Simulation summary

With PBE0-D3(BJ)//ωB97X-D3(BJ), we obtain for the gas-phase dissociative electron attachment e⁻ + SiMe2(OiPr) → SiMe2⁻ + OiPr (remark: not checked against measurements) a thermochemical threshold at 0 K of 3.28 eV.

With B2GP-PLYP-D3(BJ)//ωB97X-D3(BJ), we obtain for the gas-phase dissociative ionization e⁻ + CH2ClBr → CH2Br⁺ + Cl + 2 e⁻ (remark: this method's mean absolute error is over its lab check's limit) a thermochemical threshold at 0 K of 11.86 eV.

Calculations on the gas-phase dissociative electron attachment e⁻ + Nb(NtBu)(NEt2)2 → Nb(NEt2)2⁻ + NtBu with B2GP-PLYP-D3(BJ)//ωB97X-D3(BJ) (remark: not checked against measurements; the double hybrid and the other functionals disagree; spin-contaminated) yield a thermochemical threshold at 0 K of 5.72 eV.

Calculations on dissociative electron attachment to gas-phase CuS yielding S⁻ and Cu with ωB97M-V//ωB97X-D3(BJ) (remark: not checked against measurements) yield a thermochemical threshold at 0 K of 0.83 eV.

With CCSD(T)//ωB97X-D3(BJ), we obtain for electron-impact cracking of PO$_{2}$Br gas to POBr⁺ + O + 2e⁻ (remark: not checked against measurements) a thermochemical threshold at 0 K of 15.55 eV.

With ωB97M-V//ωB97X-D3(BJ), we obtain for the gas-phase dissociative ionization e⁻ + PHEt → PEt + H⁺ + 2 e⁻ (remark: not checked against measurements) a thermochemical threshold at 0 K of 16.71 eV.

With PBE0-D3(BJ)//ωB97X-D3(BJ), we obtain for the gas-phase dissociative electron attachment e⁻ + LaCp3 → LaCp2 + Cp⁻ (remark: not checked against measurements) a thermochemical threshold at 0 K of 2.36 eV.

Calculations on the gas-phase dissociative electron attachment e⁻ + StBu → tBu + S⁻ (parent molecule: tert-butanethiyl radical) with ωB97M-V//ωB97X-D3(BJ) (remark: not checked against measurements) yield a thermochemical threshold at 0 K of 0.86 eV.

With r2SCAN-D4//ωB97X-D3(BJ), we obtain for the gas-phase dissociative ionization e⁻ + 4-MeC6H4NH2 → C7H8N (SMILES Cc1ccc([NH])cc1) + H⁺ + 2 e⁻ (parent molecule: 4-methylaniline) a thermochemical threshold at 0 K of 17.24 eV.

With ωB97M-V//ωB97X-D3(BJ), we obtain for the gas-phase reaction e + ReO$_{2}$H → ReO$_{2}$ + H⁺ + 2e (remark: not checked against measurements; a ground state's spin is unsure) a thermochemical threshold at 0 K of 16.78 eV.

Calculations on the gas-phase dissociative ionization e⁻ + ZnEt(OSiMe3) → ZnEt⁺ + OSiMe3 + 2 e⁻ with r2SCAN-D4//ωB97X-D3(BJ) (remark: not checked against measurements) yield a thermochemical threshold at 0 K of 11.46 eV.

With PBE0-D3(BJ)//ωB97X-D3(BJ), we obtain for the gas-phase dissociative electron attachment e⁻ + SnPhCl3 → SnCl3 + Ph⁻ (remark: not checked against measurements) a thermochemical threshold at 0 K of 2.23 eV.

With ωB97M-V//ωB97X-D3(BJ), we obtain for the gas-phase dissociative electron attachment e⁻ + GaH2(NHtBu) → GaH(NHtBu) + H⁻ (remark: not checked against measurements) a thermochemical threshold at 0 K of 2.70 eV.

With CCSD(T)//ωB97X-D3(BJ), we obtain for electron-impact cracking of LaHCl$_{2}$ gas to LaCl$_{2}$⁺ + H + 2e⁻ (remark: not checked against measurements) a thermochemical threshold at 0 K of 8.84 eV.

Calculations on the gas-phase dissociative ionization e⁻ + GeCl3(NHtBu) → GeCl2(NHtBu)⁺ + Cl + 2 e⁻ with B2GP-PLYP-D3(BJ)//ωB97X-D3(BJ) (remark: not checked against measurements) yield a thermochemical threshold at 0 K of 11.05 eV.

With PBE0-D3(BJ)//ωB97X-D3(BJ), we obtain for the gas-phase DEA reaction (CF$_{3}$)$_{2}$CO + e⁻ → CF$_{3}$C(O)CF$_{2}$ + F⁻ (parent molecule: hexafluoroacetone) (remark: not checked against measurements) a thermochemical threshold at 0 K of 1.27 eV.

With ωB97M-V//ωB97X-D3(BJ), we obtain for the gas-phase DEA reaction CH$_{2}$FCHF + e⁻ → CH$_{2}$FCH + F⁻ (parent molecule: 1,2-difluoroethyl radical) (remark: not checked against measurements; a ground state's spin is unsure) a thermochemical threshold at 0 K of 1.92 eV.

With ωB97M-V//ωB97X-D3(BJ), we obtain for the gas-phase dissociative electron attachment e⁻ + ZnMe(OSiMe3) → Zn(OSiMe3)⁻ + CH3 (remark: not checked against measurements) a thermochemical threshold at 0 K of 1.33 eV.

With r2SCAN-D4//ωB97X-D3(BJ), we obtain for electron-impact cracking of PCl$_{2}$ gas to PCl⁺ + Cl + 2e⁻ (remark: not checked against measurements) a thermochemical threshold at 0 K of 12.69 eV.

Calculations on electron-impact cracking of SiHFI gas to SiFI⁺ + H + 2e⁻ with CCSD(T)//ωB97X-D3(BJ) (remark: not checked against measurements) yield a thermochemical threshold at 0 K of 11.37 eV.

Calculations on dissociative electron attachment to gas-phase PH$_{2}$(SH) yielding PH(SH)⁻ + H with PBE0-D3(BJ)//ωB97X-D3(BJ) (remark: not checked against measurements) yield a thermochemical threshold at 0 K of 1.82 eV.

Calculations on the gas-phase dissociative ionization e⁻ + SnH2Ph → SnH2 + Ph⁺ + 2 e⁻ with CCSD(T)//ωB97X-D3(BJ) (remark: not checked against measurements) yield a thermochemical threshold at 0 K of 10.43 eV.

Calculations on the gas-phase ion-pair formation e⁻ + HfCl(OH)3 → Hf(OH)3⁺ + Cl⁻ + e⁻ with B2GP-PLYP-D3(BJ)//ωB97X-D3(BJ) (remark: not checked against measurements) yield a thermochemical threshold at 0 K of 8.29 eV.

Calculations on the gas-phase dissociative electron attachment e⁻ + i-C3F7OCH3 → CF3CF(O)CF3 + CH3⁻ (parent molecule: heptafluoroisopropyl methyl ether) with ωB97M-V//ωB97X-D3(BJ) (remark: not checked against measurements) yield a thermochemical threshold at 0 K of 3.66 eV.

Calculations on the formation of the GeH$_{2}$F⁺/H⁻ ion pair in electron collisions with free GeH$_{3}$F molecules with ωB97M-V//ωB97X-D3(BJ) (remark: not checked against measurements) yield a thermochemical threshold at 0 K of 10.98 eV.

With ωB97M-V//ωB97X-D3(BJ), we obtain for the gas-phase DEA reaction GaCl$_{3}$(NH$_{3}$) + e⁻ → GaCl$_{2}$(NH$_{3}$) + Cl⁻ (remark: not checked against measurements) a thermochemical threshold at 0 K of 0.90 eV.

With CCSD(T)//ωB97X-D3(BJ), we obtain for the gas-phase dissociative electron attachment e⁻ + InEtCl2 → InCl2⁻ + C2H5 (remark: not checked against measurements) a thermochemical threshold at 0 K of -0.82 eV.

With ωB97M-V//ωB97X-D3(BJ), we obtain for the gas-phase reaction e + SiCl$_{2}$I → SiCl$_{2}$ + I⁺ + 2e (remark: not checked against measurements) a thermochemical threshold at 0 K of 11.50 eV.

With r2SCAN-D4//ωB97X-D3(BJ), we obtain for the gas-phase dissociative electron attachment e⁻ + SiMe3(NHMe) → SiMe2(NHMe) + CH3⁻ (remark: not checked against measurements) a thermochemical threshold at 0 K of 3.67 eV.

With ωB97M-V//ωB97X-D3(BJ), we obtain for the gas-phase dissociative ionization e⁻ + SnH2(NCMe) → SnH(NCMe) + H⁺ + 2 e⁻ (NCMe: acetonitrile) (remark: not checked against measurements) a thermochemical threshold at 0 K of 16.17 eV.

With CCSD(T)//ωB97X-D3(BJ), we obtain for the gas-phase dissociative ionization e⁻ + S2F2 → SSF⁺ + F + 2 e⁻ (parent molecule: disulfur difluoride) (remark: not checked against measurements) a thermochemical threshold at 0 K of 12.26 eV.

Calculations on the reaction Nb(OH)$_{2}$(g) + e⁻ → Nb(OH)(g) + OH⁻(g) with B2GP-PLYP-D3(BJ)//ωB97X-D3(BJ) (remark: not checked against measurements) yield a thermochemical threshold at 0 K of 3.93 eV.